Simulation summary

## In3AlAs4 in R3m, on the lattice of In3AlP4
r²SCAN results
theoretical smallest direct gap: 1.093 eV

## InCu3O2 in R-3m, at 15 GPa
GGA-PBEsol results
mean density of states in a window of roughly ±0.2 eV centred on E_F: 0.162 states/eV per atom
direction-averaged Drude plasma frequency: 2.938 eV
ħω_p,ab: 3.269 eV
Drude ħω_p (c-axis component): 2.126 eV
direction-averaged resistivity scaling figure of merit (ρ_0λ): 33.42 10⁻¹⁶ Ω m²
ρ_0λ within the basal plane: 27.89 10⁻¹⁶ Ω m²

## monoclinic B₂Al₂NAsP₂ in No. 5
HSE results
theoretical band-gap energy: 0.81 eV

## PtO2 in P63mc
LDA results
volume: 11.1 Å^3/atom

## rhombohedral Cd₃ZnSeTe₃ in No. 160, -1.5% biaxial strain in the (10-10) plane
r²SCAN results
lowest ω_opt(Γ) (< 0 if imaginary): 22.45 cm-1

## tetragonal RhPd₃ in No. 139, on the lattice of RhCu3
r²SCAN results
phonon-limited basal-plane resistivity at 300 K: 6.465 μΩ-cm
phonon contribution to the c-axis resistivity at 300 K: 9.406 μΩ-cm
e-ph coupling constant: 0.318
conduction-electron mean free path at 300 K: 8.587 nm

## trigonal Pd₂CuAl₃ in No. 164
MACE-MPA-0 (machine-learned potential) results
lowest ω_opt(Γ) (< 0 if imaginary): 79.12 cm-1

## orthorhombic GaAl₄N₅ in No. 71, -3% uniaxial strain along [010]
r²SCAN results
volume: 8.4 Å^3/atom

## cubic IrCoZnGa in No. 216
AM05 results
mean density of states in a window of roughly ±0.2 eV centred on E_F: 0.436 states/eV per atom
mean carrier speed at the Fermi energy: 5.183 10⁵ m/s

## tetragonal MgCdPt₂In₂ in No. 115, +2% biaxial strain in the (001) plane
PET-OMAD-S (machine-learned potential) results
remark: without LO-TO splitting
highest phonon wavenumber at q = 0 (without LO–TO splitting): 244 cm-1

## monoclinic Mg₂ZnO₃ in No. 15
HSE results
remark: doubtful: it includes the strain energy of another functional's geometry
formation energy: -2.34 eV per atom

## hexagonal HfAu₂Al in No. 194
PET-OMat-S (machine-learned potential) results
lowest ω_opt(Γ) (< 0 if imaginary): 50.50 cm-1

## tetragonal CdGa₂Se₄ in No. 111
r²SCAN results
lowest ω_opt(Γ) (< 0 if imaginary): 59.65 cm-1

## tetragonal LaNiPdAs₂ in No. 119, +1% biaxial strain in the (110) plane
GGA-PBEsol results
remark: without LO-TO splitting
highest phonon wavenumber at q = 0 (without LO–TO splitting): 233 cm-1

## tetragonal CuScS₂ in No. 122, +2.25% shear strain between [001] and [110]
r²SCAN results
lowest ω_opt(Γ) (< 0 if imaginary): 65.56 cm-1
⟨ε_∞⟩: 7.558
directionally averaged long-wavelength refractive index: 2.749

## La2Rh in R-3m
PET-OMat-S (machine-learned potential) results
formation energy: -0.55 eV per atom